compound  space group  system  theory  result
KCoMn₂O₆  P-31m, #162  temperature: 300  r2SCAN+U  4-phonon to total scattering rate ratio τ_4ph⁻¹/τ_tot⁻¹ for heat-carrying modes (phonon BTE, r2SCAN+U, 300 K) 10.0 %; mean free path at which the normalized cumulative κph reaches 0.5 at room temperature in r²SCAN+U BTE calculations 32.4 nm
ditungsten pentoxide  Pba2, #32  temperature: 300  r2SCAN+U  4-phonon to total scattering rate ratio τ_4ph⁻¹/τ_tot⁻¹ for heat-carrying modes (phonon BTE, r2SCAN+U, 300 K) 4.8 %; mean free path at which the normalized cumulative κph reaches 0.5 at room temperature in r²SCAN+U BTE calculations 45.4 nm
MgNiO₂  I4₁/amd, #141  temperature: 300  r2SCAN+U  4-phonon to total scattering rate ratio τ_4ph⁻¹/τ_tot⁻¹ for heat-carrying modes (phonon BTE, r2SCAN+U, 300 K) 6.0 %; mean free path at which the normalized cumulative κph reaches 0.5 at room temperature in r²SCAN+U BTE calculations 416.3 nm; relative increase in r²SCAN+U κph at room temperature with isotope scattering switched off 2.8 %
Cs₃Cu₅O₄  P2₁, #4  -  r2SCAN+U  4-phonon to total scattering rate ratio τ_4ph⁻¹/τ_tot⁻¹ for heat-carrying modes (phonon BTE, r2SCAN+U, 300 K) 15.4 %
Zn₂WO₄  C2/c, #15  -  r2SCAN+U  4-phonon to total scattering rate ratio τ_4ph⁻¹/τ_tot⁻¹ for heat-carrying modes (phonon BTE, r2SCAN+U, 300 K) 23.4 %
Fe₂OF₃  Amm2, #38  temperature: 300, grain: 50  r2SCAN+U  4-phonon to total scattering rate ratio τ_4ph⁻¹/τ_tot⁻¹ for heat-carrying modes (phonon BTE, r2SCAN+U, 300 K) 11.5 %; mean free path at which the normalized cumulative κph reaches 0.5 at room temperature in r²SCAN+U BTE calculations 10.8 nm; proportion of r2SCAN+U κ_lat remaining with grain-boundary scattering in 50 nm grains at room temperature 74 %
ilmenite-type NiMnO₃  R-3, #148  temperature: 300  r2SCAN+U  4-phonon to total scattering rate ratio τ_4ph⁻¹/τ_tot⁻¹ for heat-carrying modes (phonon BTE, r2SCAN+U, 300 K) 4.0 %; mean free path at which the normalized cumulative κph reaches 0.5 at room temperature in r²SCAN+U BTE calculations 96.7 nm
BaCu₂Ge₂O₇  Pnma, #62  temperature: 300  r2SCAN+U  4-phonon to total scattering rate ratio τ_4ph⁻¹/τ_tot⁻¹ for heat-carrying modes (phonon BTE, r2SCAN+U, 300 K) 9.2 %; mean free path at which the normalized cumulative κph reaches 0.5 at room temperature in r²SCAN+U BTE calculations 27.2 nm
Mg₃NiO₄  P4/mmm, #123  temperature: 300, grain: 20  r2SCAN+U  4-phonon to total scattering rate ratio τ_4ph⁻¹/τ_tot⁻¹ for heat-carrying modes (phonon BTE, r2SCAN+U, 300 K) 5.6 %; mean free path at which the normalized cumulative κph reaches 0.5 at room temperature in r²SCAN+U BTE calculations 104.3 nm
CuMgPt2O6  Cmmm  temperature: 300  r2SCAN+U  4-phonon to total scattering rate ratio τ_4ph⁻¹/τ_tot⁻¹ for heat-carrying modes (phonon BTE, r2SCAN+U, 300 K) 9.6 %; mean free path at which the normalized cumulative κph reaches 0.5 at room temperature in r²SCAN+U BTE calculations 98.3 nm
NiAlBO₄  Pnma, #62  temperature: 300  r2SCAN+U  4-phonon to total scattering rate ratio τ_4ph⁻¹/τ_tot⁻¹ for heat-carrying modes (phonon BTE, r2SCAN+U, 300 K) 2.9 %; mean free path at which the normalized cumulative κph reaches 0.5 at room temperature in r²SCAN+U BTE calculations 55.6 nm
MoBO3  R-3c  temperature: 300  r2SCAN+U  4-phonon to total scattering rate ratio τ_4ph⁻¹/τ_tot⁻¹ for heat-carrying modes (phonon BTE, r2SCAN+U, 300 K) 3.1 %; mean free path at which the normalized cumulative κph reaches 0.5 at room temperature in r²SCAN+U BTE calculations 94.6 nm
NiPtO₃  R-3, #148  temperature: 300  r2SCAN+U  4-phonon to total scattering rate ratio τ_4ph⁻¹/τ_tot⁻¹ for heat-carrying modes (phonon BTE, r2SCAN+U, 300 K) 4.5 %; mean free path at which the normalized cumulative κph reaches 0.5 at room temperature in r²SCAN+U BTE calculations 129.3 nm
GaMoF6  R-3  temperature: 300  r2SCAN+U+rVV10  4-phonon to total scattering rate ratio τ_4ph⁻¹/τ_tot⁻¹ for heat-carrying modes (phonon BTE, r2SCAN+U, 300 K) 8.2 %; mean free path at which the normalized cumulative κph reaches 0.5 at room temperature in r²SCAN+U BTE calculations 34.3 nm
O3-lithium chromium oxide  -  temperature: 300, grain: 20  r2SCAN+U  4-phonon to total scattering rate ratio τ_4ph⁻¹/τ_tot⁻¹ for heat-carrying modes (phonon BTE, r2SCAN+U, 300 K) 16.5 %; mean free path at which the normalized cumulative κph reaches 0.5 at room temperature in r²SCAN+U BTE calculations 17.6 nm
NaMoO₂  P6₃/mmc, #194  temperature: 300  r2SCAN+U  4-phonon to total scattering rate ratio τ_4ph⁻¹/τ_tot⁻¹ for heat-carrying modes (phonon BTE, r2SCAN+U, 300 K) 16.3 %; mean free path at which the normalized cumulative κph reaches 0.5 at room temperature in r²SCAN+U BTE calculations 27.4 nm